Simulation summary

optB88-vdW//rev-vdW-DF2 gives BOC(CH3)(CHC(CH3)(O)) adsorbed on Ru(10-11) (remark: the same calculation in rev-vdW-DF2 missed its lab check) an energy of formation from BH3(g), H2O(g), CH4(g) and H2(g) of 1.00 eV. RPBE//rev-vdW-DF2 gives CHCCHCC adsorbed on Mo(110) (remark: the same calculation in rev-vdW-DF2 missed its lab check) an E_form using CH4 gas and H2 gas as references of 5.71 eV.